Simulation summary

When the (201) facet of praseodymium palladium silicide PrPd2Si in Pnma is calculated with r2SCAN, the γ_surf is 1.23 J/m^2.
When the (21-34) surface of Pb2SeS in R-3m is calculated with r2SCAN+rVV10, the γ_surf is 0.43 J/m^2.
We ran r2SCAN on the (11-23) surface of Nb3N2 in R-3c and found that its γ_surf is 2.21 J/m^2.
We ran r2SCAN on the (310) facet of magnesium gallium nitride Mg3GaN in Pm-3m and found that its γ_surf is 1.12 J/m^2.